Computed values

According to PBE, ordered Mg0.2Zn0.8O [#119] ((100)-plane biaxial strain: -1.5%) has a length of lattice vector c of 22.64 Å, a ρ_calc of 5.002 g cm⁻³, a mean distance to the closest neighbouring atom of 1.987 Å, a d_min(Zn–first shell) of 1.993 Å, a longest Zn–X distance (X = first-shell neighbor) of 2.001 Å and a lattice strain Δd/d0 of the (100) planes of 1.383 %.
At the PBE level, CsCl-type AlRu (under uniaxial strain of +1.2% in the [110] direction) shows a D(E) averaged from about 0.2 eV below to about 0.2 eV above EF of 0.810 states/eV per atom, a mean Fermi speed of 5.439 10⁵ m/s, an E_strain of 1.735 meV/atom and an axial stress under uniaxial loading (tensile positive) of 3.354 GPa.
At the WC level, ordered Ba0.25Sr0.75F2 [#166] ((0001)-plane biaxial strain: -0.5%) shows an electron effective mass of 0.49 m₀.
According to LDA, GdLaO2S [#156] has a largest atomic spin magnetic moment of 6.879 Bohr magnetons.
At the PBE+D3(BJ) level, VMo2WTe8 [#6] shows an enthalpy of formation of -0.23 eV per atom.
At the rev-vdW-DF2 level, ordered Sn0.5Si1.5C3 [#160] shows a ρ_calc of 4.197 g cm⁻³, a mean distance to the closest neighbouring atom of 1.805 Å, a unit-cell parameter a of 2.774 Å, a length of lattice vector c of 48.99 Å and a mean Sn-site bond distance (CN = 4) of 2.476 Å.
According to r²SCAN, NiCu [I41/amd] has a N(EF) of 0.949 states/eV per atom and a mean Fermi speed of 2.031 10⁵ m/s.
According to PBEsol, SnGe2Si3N8 [Pm] (at 10 GPa) (remark: without LO-TO splitting) has a maximum zone-center phonon frequency (no LO-TO splitting) of 1026 cm⁻¹.
At the EAM (force field) level, Co2Fe3 [#69] ((001)-plane biaxial strain: +2.25%) shows an average volume per atom of 11.8 Å³ per atom.
At the PBE level, ZrSi2N4 [#6] (under uniaxial strain of -2% in the [100] direction) shows a unit-cell parameter a of 7.699 Å, a cell length b of 3.092 Å, a length of lattice vector c of 7.890 Å, a ρ_calc of 3.925 g cm⁻³, a mean distance to the closest neighbouring atom of 1.798 Å and a d_min(Si–first shell) of 1.712 Å.
At the PBE level, SnS2 [#227] (remark: doubtful) shows a hole effective mass mh* harmonically averaged over directions of 1.038 m₀.
According to rev-vdW-DF2, GaTaSe4 [P2/m] (-1.5% uniaxial strain along [001]) has a D(E) averaged from about 0.2 eV below to about 0.2 eV above EF of 0.268 states/eV per atom, an E_strain of 1.190 meV/atom and an axial stress under uniaxial loading (tensile positive) of -1.141 GPa.